supported Bi_2 cluster on the θ-TaN(0001) surface with a complete NH layer in the next N positions, lowest-lying isomer found, unreacted with the support by r2SCAN+rVV10 (remark: this method missed its lab check; the program warned about an electronic state; the slab's magnetism may be an artefact; an idealized termination) → cluster binding energy per atom with respect to atoms in vacuum (> 0 if bound) 1.39 eV